Compound	Space group	System	Method	Remark	Result
vanadium disilicide	P6222	substrate-free layer, 1.07 nm thick, parallel to the (10-11) plane, 23-layer slab, Si-terminated on both sides, outermost Si–Si interlayer spacing 0.60 Å before relaxation	PBEsol on rescaled r2SCAN geometries	functionals differ widely on its moments	largest atomic magnetic moment 0.00 μB
amorphous In-Ga-Zn oxide (In:Ga:Zn = 10:1:1)	-	O atom (bonded to 4 In; 3.42 Å from the defect) at interstitial H (charge -1; as a hydroxyl; nearest metals In at 2.5 Å, In at 2.7 Å, In at 2.8 Å, Ga at 2.8 Å and Ga at 2.9 Å)	LAK on r2SCAN geometries	such values missed their lab check; a learned potential made the glass; it may ionize in a larger cell; metals trap two of the electrons, and in HSE06 such forms are almost never as stable as charge +1	quadrupole coupling C_Q of ¹⁷O 2.54 MHz
anatase (titanium dioxide)	-	N dopant on an O site, spin magnetic moments of 1 and 0 μB in charge states 0 and -1, respectively	r2SCAN + one-dimensional multiphonon theory with HSE06 coupling	one charge is never the lowest (negative U); other routes probably dominate; depends on where the coupling is taken; such values missed their lab check badly, and real capture can be far faster	direct multiphonon capture cross-section at 300 K (electron capture at charge 0) 1.4e-18 cm²
the intermediate in the aqueous cleavage of the Si-C bond of Si(CH3)(OH)2-CH3 (a cluster model of a low-k organosilicate) by water	-	3 further explicit waters, in pure water, dissociative path; at this point: with the bond broken and nothing in its place	ωB97M-V/SMD//B3LYP-D4	-	intrinsic atomic orbital charge on the central Si 1.77 e; intrinsic atomic orbital charge on the leaving C -0.68 e
otherwise unpassivated GaAs(110) surface	-	reaction CH3* + H* → CH4(g) (recombinative desorption) at two bonded surface atoms (In-CH3 and As-H), 1.35 nm² surface cell	HSE06-D3(BJ)//r2SCAN+rVV10	not checked against measurements	reaction energy (to the separated products) -0.34 eV; reaction energy (to the adsorbed products, before desorption) -0.58 eV; desorption energy of the gaseous product 0.24 eV
aqueous cleavage of the Zn-O bond of Zn(OH)(H2O)2-OGa(OH)2(H2O) (a cluster model of an oxide of In, Ga, Zn or Sn, such as IGZO or ITO) by water	-	hydrolysis in pure H₂O, 3 explicit waters in addition to the reactants	r2SCAN-D4/SMD//B3LYP-D4	this method missed its lab check; includes the metal's uptake of water; the metal may hold too few waters; forms with a further bridge, which can be much lower, were left out	Gibbs energy of the product complex relative to the separated reactants (25 °C) -5.4 kJ/mol
reaction Cu(CH3CH(CH2)CH3)* → Cu(CH3C(CH2)CH3)* + H* on Al/Cu-terminated η2-CuAl(001) (axes b < c < a)	-	-	harmonic transition-state theory on RPBE//rev-vdW-DF2	the barrier may be too low, as DFT didn't follow the whole path	log10 of the forward rate constant in s⁻¹ (200 °C) 5.5; log10 of the forward rate constant in s⁻¹ (300 °C) 6.9; log10 of the forward rate constant in s⁻¹ (400 °C) 7.8; log10 of the backward rate constant in s⁻¹ (300 °C, per site at unit coverages) 8.7
trimolybdenum silicide	Pm-3n	substrate-free layer, 0.92 nm thick, parallel to the (100) plane, transport at 300 K along the in-plane <100> axis of higher resistivity, slab of 7 atomic layers ending in Mo/Si planes on both sides	DFT-r2SCAN	not checked against measurements	ballistic conductance per width 8.51 G₀/nm; ballistic conductance per cross-sectional area 0.719 ×10¹⁵ S/m²; ratio to the bulk's ballistic conductance per area 0.871; ratio to the bulk's conductivity (at the same constant relaxation time) 0.581